Simulation summary

Task: estimate the r²SCAN and HSE06 result for marcasite-type NaO2.
Answer: position of the strongest infrared absorption band 208 cm-1, intensity of the strongest infrared line 75.9 km/mol, total infrared absorption intensity 245 km/mol and maximum polar-mode LO frequency ωLO 339 cm-1

Q: What does r²SCAN+rVV10 and r²SCAN give for AgBSe2 (P-1)?
A: The position of the strongest infrared absorption band is 761 cm-1, the intensity of the strongest infrared line is 840 km/mol, the total infrared absorption intensity is 1143 km/mol and the maximum polar-mode LO frequency ωLO is 806 cm-1.

Task: estimate the r²SCAN+rVV10 and r²SCAN result for ZnGa2Te2Se2 (C2).
Answer: position of the strongest infrared absorption band 225 cm-1, intensity of the strongest infrared line 268 km/mol, total infrared absorption intensity 1245 km/mol and maximum polar-mode LO frequency ωLO 252 cm-1

Q: What does r²SCAN+rVV10 and r²SCAN give for Sr2ZnAs2 (Cmc21)?
A: The position of the strongest infrared absorption band is 169 cm-1, the intensity of the strongest infrared line is 288 km/mol, the total infrared absorption intensity is 1262 km/mol and the maximum polar-mode LO frequency ωLO is 223 cm-1.

Task: estimate the r²SCAN result for MgS (R3m).
Answer: position of the strongest infrared absorption band 338 cm-1, intensity of the strongest infrared line 402 km/mol, total infrared absorption intensity 762 km/mol and maximum polar-mode LO frequency ωLO 434 cm-1
When MgS (NaCl type, Fm-3m) is measured, the zone-centre LO phonon is 430 cm⁻¹.

Q: What does r²SCAN+rVV10 and HSE06 give for MnInAlSe4 (I-4)?
A: The position of the strongest infrared absorption band is 365 cm-1, the intensity of the strongest infrared line is 526 km/mol, the total infrared absorption intensity is 1625 km/mol and the maximum polar-mode LO frequency ωLO is 384 cm-1.

Q: What does r²SCAN give for Y2Te4O11 (C2/c)?
A: The position of the strongest infrared absorption band is 558 cm-1, the intensity of the strongest infrared line is 1763 km/mol, the total infrared absorption intensity is 15180 km/mol and the maximum polar-mode LO frequency ωLO is 817 cm-1.

Task: estimate the r²SCAN+rVV10 and r²SCAN result for chalcopyrite MgGeSb2.
Answer: position of the strongest infrared absorption band 263 cm-1, intensity of the strongest infrared line 358 km/mol, total infrared absorption intensity 597 km/mol and maximum polar-mode LO frequency ωLO 275 cm-1

Q: What does r²SCAN+rVV10 and r²SCAN give for stibnite Sb2S3 (Pnma)?
A: The position of the strongest infrared absorption band is 111 cm-1, the intensity of the strongest infrared line is 1521 km/mol, the total infrared absorption intensity is 3951 km/mol and the maximum polar-mode LO frequency ωLO is 345 cm-1.

Q: What does r²SCAN give for CaAsS3 (P21/c)?
A: The position of the strongest infrared absorption band is 237 cm-1, the intensity of the strongest infrared line is 222 km/mol, the total infrared absorption intensity is 1423 km/mol and the maximum polar-mode LO frequency ωLO is 461 cm-1.

Task: estimate the r²SCAN+U and HSE06 result for La2FeGaO6 (P21/c).
Answer: position of the strongest infrared absorption band 261 cm-1, intensity of the strongest infrared line 1441 km/mol, total infrared absorption intensity 9965 km/mol and maximum polar-mode LO frequency ωLO 655 cm-1

Task: estimate the r²SCAN result for Ca2LaAgF8 (I4/mmm).
Answer: position of the strongest infrared absorption band 243 cm-1, intensity of the strongest infrared line 1637 km/mol, total infrared absorption intensity 3227 km/mol and maximum polar-mode LO frequency ωLO 442 cm-1